DFT results

When the dissociation of MoOCl⁻ into MoCl and O⁻ in the gas phase is calculated with ωB97M-V//ωB97X-D3(BJ) (remark: not checked against measurements; unsure, as CCSD(T) disagrees; a ground state's spin is unsure), the ΔE of dissociation at 0 K is 6.11 eV.

We ran ωB97M-V//ωB97X-D3(BJ) on the gas-phase dissociation Sn(hmds)2⁻ → Sn(hmds)⁻ + hmds (hmds: bis(trimethylsilyl)amido) (remark: not checked against measurements) and found that its ΔE of dissociation at 0 K is 3.51 eV.

When the dissociation of IrO2Cl⁻ into IrO2 and Cl⁻ in the gas phase is calculated with ωB97M-V//ωB97X-D3(BJ) (remark: not checked against measurements), the ΔE of dissociation at 0 K is 2.51 eV.

When the breakup of the free La(SiH3)3⁻ ion into separated La(SiH3)2 and SiH3⁻ fragments is calculated with ωB97M-V//ωB97X-D3(BJ) (remark: not checked against measurements), the ΔE of dissociation at 0 K is 2.56 eV.

When the dissociation of rearranged MoHCl⁺ into MoH⁺ and Cl in the gas phase is calculated with ωB97M-V//ωB97X-D3(BJ) (remark: not checked against measurements), the ΔE of dissociation at 0 K is 3.39 eV.

We ran ωB97M-V//ωB97X-D3(BJ) on the gas-phase dissociation TaEt⁻ → Ta⁻ + C2H5 (remark: not checked against measurements; an atom's spin-orbit lowering may be too small) and found that its ΔE of dissociation at 0 K is 2.95 eV.

We ran ωB97M-V//ωB97X-D3(BJ) on the gas-phase dissociation ReBr3⁺ → ReBr2⁺ + Br (remark: not checked against measurements) and found that its ΔE of dissociation at 0 K is 3.28 eV.

We ran ωB97M-V//ωB97X-D3(BJ) on the gas-phase dissociation ZnMe(hfac)⁻ → ZnMe⁻ + hfac (hfac: hexafluoroacetylacetonato) (remark: not checked against measurements) and found that its ΔE of dissociation at 0 K is 5.42 eV.

When the gas-phase dissociation SiF2(SMe)⁺ → SiF(SMe) + F⁺ is calculated with ωB97M-V//ωB97X-D3(BJ) (remark: not checked against measurements), the ΔE of dissociation at 0 K is 14.46 eV.

We ran ωB97M-V//ωB97X-D3(BJ) on anion dissociation (GaHF2⁻ → GaF2⁻ + H, gas phase) (remark: not checked against measurements) and found that its ΔE of dissociation at 0 K is 1.42 eV.

We ran ωB97M-V//ωB97X-D3(BJ) on the gas-phase dissociation AsH(tBu)⁺ (rearranged) → As(tBu)⁺ (rearranged) + H (remark: not checked against measurements) and found that its ΔE of dissociation at 0 K is 3.03 eV.

We ran ωB97M-V//ωB97X-D3(BJ) on the dissociation of VO(NH2)⁺ into VO and NH2⁺ in the gas phase (remark: not checked against measurements) and found that its ΔE of dissociation at 0 K is 7.02 eV.

When the dissociation of Co(NH2)2⁺ into Co(NH2) and NH2⁺ in the gas phase is calculated with ωB97M-V//ωB97X-D3(BJ) (remark: not checked against measurements; spin-contaminated), the ΔE of dissociation at 0 K is 6.43 eV.

We ran ωB97M-V//ωB97X-D3(BJ) on the dissociation of H2CS⁻ into HCS and H⁻ in the gas phase (remark: not checked against measurements) and found that its ΔE of dissociation at 0 K is 3.68 eV.

When the gas-phase dissociation YH(vinyl)2⁻ → Y(vinyl)2⁻ + H is calculated with ωB97M-V//ωB97X-D3(BJ) (remark: not checked against measurements), the ΔE of dissociation at 0 K is 2.88 eV.

When the gas-phase dissociation Ni(CO)3(py)⁻ → Ni(CO)3⁻ + pyridine (py: pyridine) is calculated with ωB97M-V//ωB97X-D3(BJ) (remark: not checked against measurements; the double hybrid and the other functionals disagree), the ΔE of dissociation at 0 K is 0.07 eV.

When the gas-phase dissociation tBuF⁺ → CH3CFCH3 + CH3⁺ (parent molecule: tert-butyl fluoride) is calculated with ωB97M-V//ωB97X-D3(BJ) (remark: not checked against measurements), the ΔE of dissociation at 0 K is 3.18 eV.

When the gas-phase dissociation ScEtCl2⁺ → ScEtCl + Cl⁺ is calculated with ωB97M-V//ωB97X-D3(BJ) (remark: not checked against measurements), the ΔE of dissociation at 0 K is 9.87 eV.

We ran ωB97M-V//ωB97X-D3(BJ) on the gas-phase dissociation As(SiMe3)Cl2⁺ → As(SiMe3)Cl⁺ (rearranged) + Cl (remark: not checked against measurements) and found that its ΔE of dissociation at 0 K is 2.76 eV.

We ran ωB97M-V//ωB97X-D3(BJ) on the gas-phase dissociation ScCl3(OMe2)⁻ → ScCl3⁻ + Me2O (remark: not checked against measurements) and found that its ΔE of dissociation at 0 K is 0.26 eV.

When the dissociation of SiF(OH)3⁺ into SiF(OH)2 and OH⁺ in the gas phase is calculated with ωB97M-V//ωB97X-D3(BJ) (remark: not checked against measurements), the ΔE of dissociation at 0 K is 7.50 eV.

When the gas-phase dissociation OsOF3⁺ → OsF3⁺ + O is calculated with ωB97M-V//ωB97X-D3(BJ) (remark: not checked against measurements; unsure, as CCSD(T) disagrees), the ΔE of dissociation at 0 K is 4.19 eV.

We ran ωB97M-V//ωB97X-D3(BJ) on the gas-phase dissociation MoO2Cl(OiPr)⁻ → MoO2(OiPr) + Cl⁻ (remark: not checked against measurements) and found that its ΔE of dissociation at 0 K is 2.67 eV.

We ran ωB97M-V//ωB97X-D3(BJ) on the gas-phase dissociation TaEtCl4⁺ → TaCl4 + C2H5⁺ (remark: not checked against measurements) and found that its ΔE of dissociation at 0 K is 1.43 eV.

When the gas-phase dissociation IrCp(CO)(PF3)⁺ → IrCp(CO) + PF3⁺ is calculated with ωB97M-V//ωB97X-D3(BJ) (remark: not checked against measurements; a ground state's spin is unsure), the ΔE of dissociation at 0 K is 6.95 eV.

When the gas-phase dissociation Ta(SiCl3)Cl4⁻ (rearranged) → Ta(SiCl3)Cl3⁻ + Cl is calculated with ωB97M-V//ωB97X-D3(BJ) (remark: not checked against measurements), the ΔE of dissociation at 0 K is 4.00 eV.

We ran ωB97M-V//ωB97X-D3(BJ) on the gas-phase dissociation Se(iPr)⁻ → Se + iPr⁻ (remark: not checked against measurements) and found that its ΔE of dissociation at 0 K is 4.64 eV.

We ran ωB97M-V//ωB97X-D3(BJ) on H2O elimination from gaseous BH(OH2)⁺ yielding BH⁺ (remark: not checked against measurements) and found that its ΔE of dissociation at 0 K is 3.39 eV.

We ran ωB97M-V//ωB97X-D3(BJ) on the gas-phase dissociation BF3(NCMe)⁺ (in loosely held pieces) → BF3 + MeCN⁺ (NCMe: acetonitrile) (remark: not checked against measurements) and found that its ΔE of dissociation at 0 K is 0.26 eV.

When the unimolecular decomposition of isolated Ag(CO)⁺ to CO and Ag⁺ is calculated with ωB97M-V//ωB97X-D3(BJ) (remark: not checked against measurements), the ΔE of dissociation at 0 K is 0.98 eV.

When the gas-phase unimolecular decomposition of the ZnFCl cation to ZnCl + F⁺ is calculated with ωB97M-V//ωB97X-D3(BJ) (remark: not checked against measurements), the ΔE of dissociation at 0 K is 10.58 eV.

When gas-phase F atom loss from SeF⁺ to form Se⁺ is calculated with ωB97M-V//ωB97X-D3(BJ) (remark: not checked against measurements), the ΔE of dissociation at 0 K is 3.35 eV.